At the r²SCAN+rVV10 level, CdGa6Te10 [C2, #5] shows a crystal density of 5.60 g cm⁻³, a signed distance to the hull of all other phases (positive above) of 5 meV atom⁻¹ and an energy of cohesion of 3.02 eV/atom.
According to r²SCAN, rocksalt ThP has a crystal density of 8.64 g cm⁻³, a signed distance to the hull of all other phases (positive above) of -310 meV atom⁻¹, an energy of cohesion of 6.40 eV/atom and a density of states at the Fermi level of 0.60 per eV per atom. When it is measured, the density is 8.81 g/cm³ (cubic) and the cohesive energy is 1270 kJ/mol (heats of formation).
According to r²SCAN, CaTa2Ru3 [P-3m1, #164] has a crystal density of 11.89 g cm⁻³, an energy of cohesion of 6.37 eV/atom and a density of states at the Fermi level of 0.223 per eV per atom.
At the r²SCAN level, Mn3Ge [Cmcm, #63] shows a crystal density of 6.58 g cm⁻³, a signed distance to the hull of all other phases (positive above) of 38 meV atom⁻¹, an energy of cohesion of 3.51 eV/atom and a density of states at the Fermi level of 0.47 per eV per atom.
According to r²SCAN, YAl3N4 [Cm] has a crystal density of 3.83 g cm⁻³ and a signed distance to the hull of all other phases (positive above) of 275 meV atom⁻¹.
At the r²SCAN level, LiYZn17 [R3m, #160] shows a crystal density of 6.89 g cm⁻³, a signed distance to the hull of all other phases (positive above) of 22 meV atom⁻¹, an energy of cohesion of 1.79 eV/atom and a density of states at the Fermi level of 0.26 per eV per atom.
At the r²SCAN+U level, SrBiVO5 [Pbca, #61] shows a crystal density of 5.52 g cm⁻³ and a signed distance to the hull of all other phases (positive above) of 9 meV atom⁻¹.
At the GGA-PBEsol level, tetragonal W5Si3 shows a crystal density of 14.68 g cm⁻³, a signed distance to the hull of all other phases (positive above) of 29 meV atom⁻¹ and a density of states at the Fermi level of 0.51 per eV per atom. Experimentally, it has a density of 14.5 g/cm³.
At the r²SCAN level, Nb3Te2 [I4/mmm, #139] shows a crystal density of 7.60 g cm⁻³, a signed distance to the hull of all other phases (positive above) of 2 meV atom⁻¹, an energy of cohesion of 5.18 eV/atom and a density of states at the Fermi level of 0.50 per eV per atom.
According to r²SCAN, HfMnSi [Pnma, #62] has a crystal density of 9.27 g cm⁻³, a signed distance to the hull of all other phases (positive above) of -89 meV atom⁻¹, an energy of cohesion of 5.50 eV/atom and a density of states at the Fermi level of 0.24 per eV per atom.
According to r²SCAN, Pd4Ag3 [R-3m] has a crystal density of 11.25 g cm⁻³, a signed distance to the hull of all other phases (positive above) of 7 meV atom⁻¹, an energy of cohesion of 3.63 eV/atom and a density of states at the Fermi level of 0.71 per eV per atom.
According to r²SCAN, Lu16Bi15AuO48 [P1] has a crystal density of 9.41 g cm⁻³ and an energy of cohesion of 5.51 eV/atom.
According to r²SCAN+rVV10, Tl2CrO4 [Pnma, #62] has a crystal density of 7.23 g cm⁻³, a signed distance to the hull of all other phases (positive above) of -97 meV atom⁻¹ and an energy of cohesion of 4.39 eV/atom. In experiments on it, the density is 6.91 g/cm³.
At the r²SCAN level, Cu14ZnIn [P4/mmm] shows a crystal density of 9.13 g cm⁻³, a signed distance to the hull of all other phases (positive above) of 25 meV atom⁻¹, an energy of cohesion of 3.65 eV/atom and a density of states at the Fermi level of 0.29 per eV per atom.
At the optB86b-vdW level, As2SeS2 [R-3m] shows a crystal density of 4.55 g cm⁻³ and a signed distance to the hull of all other phases (positive above) of 53 meV atom⁻¹.
At the r²SCAN level, rhombohedral BaTiO3 shows a crystal density of 5.94 g cm⁻³, a signed distance to the hull of all other phases (positive above) of -41 meV atom⁻¹ and an energy of cohesion of 6.46 eV/atom. In experiments on BaTiO3 (P4mm), the density is 6.017 g/cm³.
At the r²SCAN+rVV10 level, Ti3Zn3N [Fd-3m, #227] shows a crystal density of 6.40 g cm⁻³, a signed distance to the hull of all other phases (positive above) of -13 meV atom⁻¹, an energy of cohesion of 4.35 eV/atom and a density of states at the Fermi level of 0.60 per eV per atom.
At the r²SCAN level, Ti8N8H [F-43m] (no spin) shows a crystal density of 5.33 g cm⁻³, an energy of cohesion of 6.28 eV/atom and a density of states at the Fermi level of 0.414 per eV per atom.
According to DFT-LDA, Ta3B2 [P4/mbm, #127] has a crystal density of 15.46 g cm⁻³, a signed distance to the hull of all other phases (positive above) of -23 meV atom⁻¹ and a density of states at the Fermi level of 0.25 per eV per atom. In experiments on it, the density is 15.01 g/cm³ (D5a, tetragonal).
According to r²SCAN+rVV10, TlLa4Te3 [I4/mmm, #139] has a crystal density of 6.96 g cm⁻³, a signed distance to the hull of all other phases (positive above) of -9 meV atom⁻¹, an energy of cohesion of 4.90 eV/atom and a density of states at the Fermi level of 0.37 per eV per atom.
According to r²SCAN+rVV10, Ba3InAs3 [Cmce, #64] has a crystal density of 5.21 g cm⁻³, a signed distance to the hull of all other phases (positive above) of 22 meV atom⁻¹ and an energy of cohesion of 3.86 eV/atom.
At the r²SCANh level, Ca7MgZn8O16 [Cm] shows a crystal density of 4.84 g cm⁻³ and a signed distance to the hull of all other phases (positive above) of 74 meV atom⁻¹.
According to r²SCAN+rVV10, Y2Ni4GaGe3 [P-4m2, #115] has a crystal density of 7.46 g cm⁻³, a signed distance to the hull of all other phases (positive above) of -24 meV atom⁻¹, an energy of cohesion of 5.09 eV/atom and a density of states at the Fermi level of 0.54 per eV per atom.
At the r²SCAN level, Ca2Rh3P3 [Immm] shows a crystal density of 5.95 g cm⁻³, a signed distance to the hull of all other phases (positive above) of 42 meV atom⁻¹, an energy of cohesion of 4.92 eV/atom and a density of states at the Fermi level of 0.31 per eV per atom.
At the BEEF-vdW level, Cu2ZrSn [P6_3/mmc, #194] shows a crystal density of 8.00 g cm⁻³, a signed distance to the hull of all other phases (positive above) of 21 meV atom⁻¹ and a density of states at the Fermi level of 0.24 per eV per atom.
At the DFT-LDA level, Ba4BiS2 [Cmcm, #63] shows a crystal density of 5.41 g cm⁻³, a signed distance to the hull of all other phases (positive above) of 49 meV atom⁻¹ and a density of states at the Fermi level of 0.72 per eV per atom.
According to r²SCAN, Rh3ZnAl2 [P4/mmm, #123] has a crystal density of 8.97 g cm⁻³, a signed distance to the hull of all other phases (positive above) of -4 meV atom⁻¹, an energy of cohesion of 5.15 eV/atom and a density of states at the Fermi level of 0.21 per eV per atom.
At the r²SCAN level, Hf2NbC3 [P-3m1] shows a crystal density of 11.17 g cm⁻³, a signed distance to the hull of all other phases (positive above) of 0 meV atom⁻¹, an energy of cohesion of 7.98 eV/atom and a density of states at the Fermi level of 0.25 per eV per atom.
According to r²SCAN+D4, SbSe [P-3m1, #164] has a crystal density of 5.90 g cm⁻³, a signed distance to the hull of all other phases (positive above) of 23 meV atom⁻¹ and a density of states at the Fermi level of 0.03 per eV per atom.
At the r²SCAN level, TaFeB [Pnma, #62] shows a crystal density of 12.31 g cm⁻³, a signed distance to the hull of all other phases (positive above) of 35 meV atom⁻¹, an energy of cohesion of 6.83 eV/atom and a density of states at the Fermi level of 0.23 per eV per atom.
According to r²SCAN+rVV10, Nd5SnTe5 [C2/m, #12] has a crystal density of 6.46 g cm⁻³, a signed distance to the hull of all other phases (positive above) of 8 meV atom⁻¹ and a density of states at the Fermi level of 0.23 per eV per atom.
According to r²SCAN+rVV10, HgGaSbTe [R3m, #160] has a crystal density of 6.88 g cm⁻³, a signed distance to the hull of all other phases (positive above) of 29 meV atom⁻¹, an energy of cohesion of 2.45 eV/atom and a density of states at the Fermi level of 0.00 per eV per atom.